Simulation summary

| crystal | system | method | remark | result |
|---|---|---|---|---|
| hydroxylated hexagonal La2O3(0001), with 10.0 OH per nm² | reaction OH* + aniline → NHPh* + H2O (surface group's replacement), 1.20 nm² cell | r2SCAN+rVV10 | the saddle covers only part of the step; the saddle may be that of another motion | zero-point correction to the transition-state energy (relative to the separated reactants) -0.03 eV |
| silicon-rich hydrogenated amorphous silicon nitride (SiN:H) with 13% H (modelled as Si52N56H16) | reaction Si-Si + H2 → Si-H + H-Si of one molecule with one Si-Si bond, at one 2.37 Å bond picked as typical, with the attacked Si bonded to 2 N and 2 Si, and the leaving Si to 1 H, 2 N and 1 Si at angles of 100°, 114° and 119° to the bond | r2SCAN+rVV10 | the glass is a bond-switching model; other bonds change too; the highest of 2 saddles; a higher saddle may lie on the way | zero-point correction to the transition-state energy (relative to the free gas and the empty glass) 0.09 eV |
| Si(100)-(2×1), with one H on each dimer atom | etch step (*Si)SiBr3 + Br(g) → *Si• + SiBr4(g) (Br• breaking the last Si-Si back bond; once the site has reacted with 2 HBr), 1.18 nm² cell | r2SCAN+rVV10 | without the halogen atom's spin-orbit coupling | zero-point correction to the transition-state energy (relative to the separated reactants) -0.01 eV; zero-point correction to the adsorption energy before reaction 0 eV; zero-point correction to the reaction energy (from the separated reactants to the separated products) 0.00 eV |
| amorphous Ta3N5 | reaction Ta-N + H2 → Ta-H + H-N of one molecule with one Ta-N bond, at one 2.2 Å bond picked for a low transition state, with the attacked Ta bonded to 6 N, and the leaving N to 4 Ta at angles of 96°, 98° and 160° to the bond | r2SCAN+rVV10 | a learned potential made the glass; the attacked bond doesn't fully break | zero-point correction to the transition-state energy (relative to the free gas and the empty glass) 0.12 eV |
| fluorinated bixbyite In2O3(111), with 3.4 F per nm² | ligand transfer F* + Al(CH3)3 → CH3* + AlF(CH3)2, which hands CH3 to a top In atom (originally bonded to 3 O and 3 F; already with 1 CH3 in place of as many F), 1.78 nm² cell | r2SCAN+rVV10 | other bonds change too | zero-point correction to the transition-state energy (relative to the separated reactants) 0.03 eV; zero-point correction to the reaction energy (from the separated reactants to the separated products) 0.02 eV |
| organosilicate glass (SiCOH) in porous form (methyl:Si = 2:3, cell formula Si27C18O45H54) | reaction Si-O + CH3OH → Si-OCH3 + H-O of one molecule with one Si-O bond, site selected as typical, Si–O distance 1.61 Å, first shell of 4 O for the attacked Si and 2 Si for the leaving O, Si–O–Si = 143° | r2SCAN+rVV10 | the glass is a bond-switching model; the highest of 2 saddles; rough, as the saddle's unstable mode wasn't resolved | zero-point correction to the transition-state energy (relative to the free gas and the empty glass) 0.04 eV |
| hydrogenated amorphous silicon (a-Si:H) containing 10% hydrogen (H12Si108 supercell) | reaction Si-Si + HCl → Si-Cl + H-Si of one molecule with one Si-Si bond, at a representative 2.29 Å bond whose attacked Si binds 1 H and 3 Si and whose leaving Si binds 4 Si at 103°, 113° and 123° to the bond | r2SCAN+rVV10 | a learned potential made the glass; some cells of the glass have a lower form; the attacked bond doesn't fully break | zero-point correction to the transition-state energy (relative to the free gas and the empty glass) -0.04 eV |
| (10-10) α-quartz SiO2 bearing 7.6 vicinal OH groups per nm² | etch step (*O)3Si(OH) + HF(g) + NH3(g) → (*O)3SiF + H2O(g) + NH3(g) (HF replacing OH, with NH3 as the proton's relay), cell area 1.31 nm² | r2SCAN+rVV10 | the saddle covers only a later part of the step | zero-point correction to the transition-state energy (relative to the separated reactants) 0.16 eV |
| amorphous phase of MgSiO3 | reaction Mg-O + NH3 → Mg-NH2 + H-O of one molecule with one Mg-O bond, single typical site, bond length 1.96 Å, first shell of target Mg: 4 O, of leaving O: 1 Si and 3 Mg, angles to the bond at O: 90°, 95°, 156° | r2SCAN+rVV10 | a learned potential made the glass; other bonds change too; the attacked bond doesn't fully break | zero-point correction to the transition-state energy (relative to the free gas and the empty glass) 0.07 eV; zero-point correction to the reaction energy (from the free gas and the empty glass) 0.07 eV |